At the r2SCAN+rVV10 level, C6H7BrClN [P-1] shows an E_f of -0.18 eV/atom. According to r2SCAN+rVV10, Cs2AgCl5 [I4mm] has an E_f of -1.45 eV/atom. At the r2SCAN+rVV10 level, Ba8Sb5Te [I-4] shows an E_f of -1.43 eV/atom. According to r2SCAN+rVV10, Rb2Ce2CdSe6 [C2/m] has an E_f of -1.54 eV/atom. According to r2SCAN+rVV10, Y3As2 [P-3m1] has an E_f of -1.39 eV/atom. According to r2SCAN+U, NaUGeO5 [C2/c] has an E_f of -2.68 eV/atom. According to r2SCAN meta-GGA, GeB4O7 [Pmn2_1] has an E_f of -2.31 eV/atom. According to r2SCAN meta-GGA, Nd4N2S3 [C2/m] has an E_f of -2.10 eV/atom. As measured, Sn(SO4)2 (phase not stated) has a formation enthalpy of -393.4 kcal/mol (single crystal, 298 K). At the r2SCAN+rVV10 level, Sn(SO4)2 [C2/m] shows an E_f of -1.40 eV/atom. At the r2SCAN meta-GGA level, Cs2ScPu3O12 [R-3m] shows an E_f of -2.70 eV/atom. According to r2SCAN meta-GGA, MnCuGa [P-62m] has an E_f of -0.16 eV/atom. At the r2SCAN meta-GGA level, Rb2ScSi4O10F [I4/m] shows an E_f of -3.11 eV/atom. At the r2SCAN+rVV10 level, Bi2TeSCl2 [P3m1] shows an E_f of -0.73 eV/atom. At the r2SCAN meta-GGA level, Ca2CuGa [P21/m] shows an E_f of -0.31 eV/atom. At the r2SCAN meta-GGA level, TcAl4 [Cm] shows an E_f of -0.40 eV/atom. At the r2SCAN meta-GGA level, HfZr3P4 [P3m1] shows an E_f of -1.53 eV/atom. According to r2SCAN meta-GGA, Pd8Ga2B [C2/m] has an E_f of -0.38 eV/atom. According to r2SCAN meta-GGA, Ba2Sr3InAl5 [P-6m2] has an E_f of -0.33 eV/atom. At the r2SCAN meta-GGA level, SrCu2F8 [I-4] shows an E_f of -2.31 eV/atom. According to r2SCAN meta-GGA, Li4AgCl6 [Cc] has an E_f of -1.61 eV/atom. At the r2SCAN meta-GGA level, Zr2FeNiSb2 [I-42d] shows an E_f of -0.68 eV/atom. According to r2SCAN+rVV10, C12H6F2N2O2 [P-1] has an E_f of -0.28 eV/atom. At the r2SCAN+U level, CoTi3V2(PO4)6 [P1] shows an E_f of -2.65 eV/atom. At the r2SCAN meta-GGA level, BaMgGa [P-62m] shows an E_f of -0.30 eV/atom. At the r2SCAN meta-GGA level, MgPd5 [Cmmm] shows an E_f of -0.33 eV/atom. According to r2SCAN meta-GGA, Sc5Ir6In [Immm] has an E_f of -0.99 eV/atom. According to r2SCAN+U, ZnFeGe2O6 [C2/c] has an E_f of -1.79 eV/atom. According to r2SCAN meta-GGA, FeZn5 [Cm] has an E_f of 0.01 eV/atom. According to r2SCAN meta-GGA, PrNi2Sb2 [I4/mmm] has an E_f of -0.65 eV/atom. At the r2SCAN+rVV10 level, C12H13N2O8V [P-1] shows an E_f of -0.62 eV/atom. At the r2SCAN meta-GGA level, Ca2Ta2O7 [Cmcm] shows an E_f of -3.29 eV/atom. According to r2SCAN meta-GGA, CrThN2 [P4/mmm] has an E_f of -1.37 eV/atom.